Simulation summary

formula & case & theory & remark & result \\
\hline
a-SiO$_{2}$ with 4.1 OH/nm² & etch step (*O)3Si(OH) + HF(g) → (*O)2SiF(OH) + *OH (HF breaking the Si-O back bond, with a neighbouring group of the surface as the proton's relay), at a site where one Si atom starts bonded to O at 1.59, O at 1.61, O at 1.64, O at 1.65 Å, 1.45 nm² cell & ωB97M-V//r2SCAN+rVV10 with a CCSD(T) cluster correction & r2SCAN+rVV10 missed its lab check on barriers; one patch of a glass that a learned potential made; one site of one small amorphous model; the surface is metastable, as it has a lower form & activation barrier (from the adsorbed state) 1.12 eV; transition-state energy (relative to the separated reactants) 0.44 eV; reverse barrier 1.69 eV \\
otherwise H-terminated Si(001)-2×1 with −1.5% in-plane strain & reaction Cl* + H* → HCl(g) (recombinative desorption; both atoms leave one Si atom) with both atoms from the first of two neighbouring top atoms that aren't dimerised (SiH-Cl and SiH-H), 2.29 nm² cell & HSE06-D3(BJ)//r2SCAN+rVV10 & r2SCAN+rVV10 missed its lab check on barriers & activation barrier 2.65 eV; reverse barrier (from the adsorbed products) 0.57 eV \\